Simulation summary

Compound, System, Theory, Remark, Result
CH3C(CH)(CH3)NH2* → CH3C(C)(CH3)NH2* + H* on Mo(110), -, harmonic transition-state theory on r2SCAN+rVV10//rev-vdW-DF2, the same calculation in rev-vdW-DF2 missed its lab check on barriers, "decadic logarithm of the forward rate coefficient in s⁻¹ at 200 °C 10.1; decadic logarithm of the forward rate coefficient in s⁻¹ at 300 °C 10.6; decadic logarithm of the forward rate coefficient in s⁻¹ at 400 °C 11.0; log₁₀(k_−1/s⁻¹), reverse step, per site with θ = 1 for each reacting adsorbate, T = 300 °C 4.4"
reaction RuO(chd)* → Ru(chd)* + O* on Ru(0001), "chd: 1,3-cyclohexadiene", harmonic transition-state theory on rev-vdW-DF2, "this method missed its lab check on barriers; the barrier may be far too high, as the path may not begin at the reactant's lowest pose", "decadic logarithm of the forward rate coefficient in s⁻¹ at 200 °C 7.6; decadic logarithm of the forward rate coefficient in s⁻¹ at 300 °C 8.7; decadic logarithm of the forward rate coefficient in s⁻¹ at 400 °C 9.5; log₁₀(k_−1/s⁻¹), reverse step, per site with θ = 1 for each reacting adsorbate, T = 300 °C 6.6"
the reaction dmbd* → CH3C(CH2)C(CH2)CH2* + H* on Ru/Si-terminated CsCl-type RuSi(110), "dmbd: 2,3-dimethylbutadiene", harmonic transition-state theory on RPBE//rev-vdW-DF2, -, "decadic logarithm of the forward rate coefficient in s⁻¹ at 200 °C 5.1; decadic logarithm of the forward rate coefficient in s⁻¹ at 300 °C 6.5; decadic logarithm of the forward rate coefficient in s⁻¹ at 400 °C 7.5; log₁₀(k_−1/s⁻¹), reverse step, per site with θ = 1 for each reacting adsorbate, T = 300 °C 11.9; log10 of the reactive sticking probability at 300 °C -13.7"
the reaction RhCl(CO)2* → RhCl(CO)* + CO* on Rh(111) precovered with 6.0 CH3 per nm², 1.01 nm² cell, harmonic transition-state theory on rev-vdW-DF2, "this method missed its lab check on clean surfaces' barriers; the barrier may be too high, as the path starts above the reactants' lowest state; the layer rearranges into a higher form than its reference, and a lower one may exist; the search may have missed a lower arrangement of the layer; may be too fast, as any rise to the separated fragments isn't counted", "decadic logarithm of the forward rate coefficient in s⁻¹ at 200 °C 8.7; decadic logarithm of the forward rate coefficient in s⁻¹ at 300 °C 9.4; decadic logarithm of the forward rate coefficient in s⁻¹ at 400 °C 9.9; log10 of the reactive sticking probability at 300 °C, assuming no blocking by the layer 0.0"
the reaction SiCl2F* → SiCl2* + F* on Si-terminated C49-TiSi2(021) (axes a < c < b), -, harmonic transition-state theory on rev-vdW-DF2, this method missed its lab check on barriers, "decadic logarithm of the forward rate coefficient in s⁻¹ at 200 °C 5.1; decadic logarithm of the forward rate coefficient in s⁻¹ at 300 °C 6.5; decadic logarithm of the forward rate coefficient in s⁻¹ at 400 °C 7.4; log₁₀(k_−1/s⁻¹), reverse step, per site with θ = 1 for each reacting adsorbate, T = 300 °C 6.1"
elementary step CH3N(CH)CHCN(CH2)CH3* + O* → CH3N(C)CHCN(CH2)CH3* + OH* on Co(0001), -, harmonic transition-state theory on optB88-vdW//rev-vdW-DF2, "the same calculation in rev-vdW-DF2 missed its lab check on barriers; close to its periodic image, so may depend on the cell's size", "log10 of the forward rate constant in site⁻¹ s⁻¹ at 200 °C and unit coverages 0.4; log10 of the forward rate constant in site⁻¹ s⁻¹ at 300 °C and unit coverages 2.6; log10 of the forward rate constant in site⁻¹ s⁻¹ at 400 °C and unit coverages 4.2; log₁₀(k_−1/s⁻¹), reverse step, per site with θ = 1 for each reacting adsorbate, T = 300 °C 1.3"
CH2NH2* → CHNH2* + H* on Ni(111), -, harmonic transition-state theory on rev-vdW-DF2, this method missed its lab check on barriers, "decadic logarithm of the forward rate coefficient in s⁻¹ at 200 °C 8.0; decadic logarithm of the forward rate coefficient in s⁻¹ at 300 °C 8.8; decadic logarithm of the forward rate coefficient in s⁻¹ at 400 °C 9.4; log₁₀(k_−1/s⁻¹), reverse step, per site with θ = 1 for each reacting adsorbate, T = 300 °C 7.9"
reaction cod* → cyclo[CCH2CH2CHCHCH2CH2CH]* + H* on Si-terminated IrSi(011) (axes b < a < c), "cod: 1,5-cyclooctadiene", harmonic transition-state theory on rev-vdW-DF2, this method missed its lab check on barriers, "decadic logarithm of the forward rate coefficient in s⁻¹ at 200 °C 4.1; decadic logarithm of the forward rate coefficient in s⁻¹ at 300 °C 5.7; decadic logarithm of the forward rate coefficient in s⁻¹ at 400 °C 6.8; log₁₀(k_−1/s⁻¹), reverse step, per site with θ = 1 for each reacting adsorbate, T = 300 °C 8.3; log10 of the reactive sticking probability at 300 °C 0.0"
elementary step O3* → O2* + O* on O-covered Ir(111) with 9.7 preadsorbed O atoms per nm², cell cross-section 1.03 nm^2, harmonic transition-state theory on rev-vdW-DF2, "this method missed its lab check on clean surfaces' barriers; the layer rearranges into a higher form than its reference, and a lower one may exist; it may split as it lands; the search may have missed a lower arrangement of the layer; the barrier may be too low, as DFT didn't follow the whole path", decadic logarithm of the forward rate coefficient in s⁻¹ at 200 °C 12.7; decadic logarithm of the forward rate coefficient in s⁻¹ at 300 °C 12.7; decadic logarithm of the forward rate coefficient in s⁻¹ at 400 °C 12.7
the reaction MoCl4* + Si* → MoCl3* + SiCl* on Si-terminated hexagonal MoSi2(10-11), -, harmonic transition-state theory on rev-vdW-DF2, this method missed its lab check on barriers; the surface itself rearranges, "log10 of the forward rate constant in site⁻¹ s⁻¹ at 200 °C and unit coverages 8.9; log10 of the forward rate constant in site⁻¹ s⁻¹ at 300 °C and unit coverages 9.6; log10 of the forward rate constant in site⁻¹ s⁻¹ at 400 °C and unit coverages 10.0; log₁₀(k_−1/s⁻¹), reverse step, per site with θ = 1 for each reacting adsorbate, T = 300 °C 2.0"
the reaction CH3N(CH3)CH2CN(CH)CH3* → CH3N(CH2)CH2CN(CH)CH3* + H* on Al/Co-terminated CoAl(110), -, harmonic transition-state theory on r2SCAN+rVV10//rev-vdW-DF2, the same calculation in rev-vdW-DF2 missed its lab check on barriers; the slab's lower magnetic state isn't used, "decadic logarithm of the forward rate coefficient in s⁻¹ at 200 °C 8.4; decadic logarithm of the forward rate coefficient in s⁻¹ at 300 °C 9.2; decadic logarithm of the forward rate coefficient in s⁻¹ at 400 °C 9.8; log₁₀(k_−1/s⁻¹), reverse step, per site with θ = 1 for each reacting adsorbate, T = 300 °C 3.0"
elementary step PH(ads) → H(ads) + P(ads) on the Si-terminated (011) surface of MnP-type RhSi (axes b < a < c), -, harmonic transition-state theory on r2SCAN+rVV10//rev-vdW-DF2, the same calculation in rev-vdW-DF2 missed its lab check on barriers, "decadic logarithm of the forward rate coefficient in s⁻¹ at 200 °C 9.0; decadic logarithm of the forward rate coefficient in s⁻¹ at 300 °C 9.7; decadic logarithm of the forward rate coefficient in s⁻¹ at 400 °C 10.2; log₁₀(k_−1/s⁻¹), reverse step, per site with θ = 1 for each reacting adsorbate, T = 300 °C 6.7"
Cl loss from adsorbed MoO(NH2)Cl2 to give MoO(NH2)Cl* and Cl* on β-Mo2N(001) with Mo/N termination, -, harmonic transition-state theory on RPBE//rev-vdW-DF2, the program warned about an electronic state, "decadic logarithm of the forward rate coefficient in s⁻¹ at 200 °C 7.4; decadic logarithm of the forward rate coefficient in s⁻¹ at 300 °C 8.4; decadic logarithm of the forward rate coefficient in s⁻¹ at 400 °C 9.1; log₁₀(k_−1/s⁻¹), reverse step, per site with θ = 1 for each reacting adsorbate, T = 300 °C 10.2"
Al(CH2CHCH2)I2* → AlI2* + CH2CHCH2* on Al/Rh-terminated RhAl(110), -, harmonic transition-state theory on RPBE//rev-vdW-DF2, -, decadic logarithm of the forward rate coefficient in s⁻¹ at 200 °C 3.9; decadic logarithm of the forward rate coefficient in s⁻¹ at 300 °C 5.6; decadic logarithm of the forward rate coefficient in s⁻¹ at 400 °C 6.7; log10 of the reactive sticking probability at 300 °C 0.0
conversion of adsorbed AlH2 and adsorbed NiCl2 into adsorbed AlH2Cl and adsorbed NiCl on Al/Ni-terminated NiAl(110), -, harmonic transition-state theory on r2SCAN+rVV10//rev-vdW-DF2, "the same calculation in rev-vdW-DF2 missed its lab check on barriers; the saddle is only one stage's, and another may be higher; DFT didn't follow the whole path", "log10 of the forward rate constant in site⁻¹ s⁻¹ at 200 °C and unit coverages 10.8; log10 of the forward rate constant in site⁻¹ s⁻¹ at 300 °C and unit coverages 11.1; log10 of the forward rate constant in site⁻¹ s⁻¹ at 400 °C and unit coverages 11.3; log₁₀(k_−1/s⁻¹), reverse step, per site with θ = 1 for each reacting adsorbate, T = 300 °C 8.5"